DFT results

crystal	space group	system	experiment	method	remark	highest zone-center phonon frequency [cm-1]
β-beryllia	-	under uniaxial strain of +1.5% in the [100] direction	unstrained BeO (bromellite, P63mc): highest zone-centre phonon = 1097 cm⁻¹ (Raman)	r2SCAN meta-GGA	without LO-TO splitting	993
Heusler TiFe2Sn	Fm-3m	-	-	SevenNet-l3i5 (machine-learned potential)	without LO-TO splitting	218
MgLaZn2In	I-4m2	-	-	DFT (PBEsol)	without LO-TO splitting	239
SbSc2Te	No. 123	-	-	DFT (PBEsol)	without LO-TO splitting	223